Simulation summary

Compound, System, Theory, Remark, "EB(Zr 3d5/2) (adsorbate-free surface E_vac = 0, calibrated to one experimental line) [eV]"
hydroxyl-covered monoclinic ZrO2(-111) with a bridging OH density of 4.5 × 10¹⁴ cm⁻², "surface Zr atom (bonded to 6 O, and to N of the adsorbate; 1.5 Å below the adsorbate-free surface's top heavy atom) beside the adsorbed product of the step O-Zr(NMe2)3* → O-Zr(NMe2)(NMeCH2)* + HNMe2 (earlier: Zr(NMe2)4 binds at O-H and loses NMe2 as HNMe2), θ = 0.75 nm⁻²", HSE06 ΔSCF on r2SCAN+rVV10 geometries, "its lab check passed, but had no case like this; its calibration, in a metal, may not carry over; the product may have lower forms; less sure for a transition metal in a compound", 186.07